First-principles data

BaW2O6 [C2/m] (temperature: 300) was studied in r2SCAN+U (remark: without scattering by spins), where its lattice thermal conductivity along the most conductive direction at 300 K (BTE, r2SCAN+U) equals 4.38 W m-1 K-1, its κl,avg (300 K, isotopically pure, BTE, r²SCAN+U) equals 3.55 W m-1 K-1, its BTE-calculated LTC along the a axis at 300 K using r2SCAN+U equals 4.01 W m-1 K-1, its lattice thermal conductivity along the b axis at 300 K (BTE, r2SCAN+U) equals 4.38 W m-1 K-1 and its c-axis lattice thermal conductivity at 300 K from the Boltzmann transport equation with r2SCAN+U equals 2.21 W m-1 K-1.